Calculated properties

When the net reaction MoBr4(gas) + 2 HCOOH(gas) → Mo(solid) + 2 CO2(gas) + 4 HBr(gas) is calculated with r2SCAN+rVV10//rev-vdW-DF2 (remark: this method missed its lab check, putting depositions too far uphill), the electronic energy of reaction is 1.37 eV, the reaction free energy at 200 °C with each gas at 1 bar is -0.71 eV, the reaction free energy at 300 °C with each gas at 1 bar is -1.05 eV and the reaction free energy at 400 °C with each gas at 1 bar is -1.40 eV.